## Pd₄GaAl₃ (space group R3, no. 146), neutral N at an interstitial site, supercell size: 32 atoms, reference: pure elements
r²SCAN+SOC results
remark: doubtful: it includes the strain energy of another functional's geometry
defect formation enthalpy ΔH_f: 2.0 eV

## Zr₅Si₄ (space group P6₃/mcm, no. 193), neutral Zr monovacancy (7-fold site), 36-atom simulation cell, Si-rich chemical potentials
LDA results
remark: doubtful: it includes the strain energy of another functional's geometry
defect formation enthalpy ΔH_f: 2.7 eV

## Hf₂O (001) surface (space group Pnnm, no. 58), slab thickness = 7.9 Å
r²SCAN results
calculated energy band gap: 0.0 eV

## Sc₄HfAl₂ (0001) surface (space group R-3m, no. 166), slab thickness = 14.5 Å
r²SCAN+SOC results
specific surface energy: 1.3 J/m2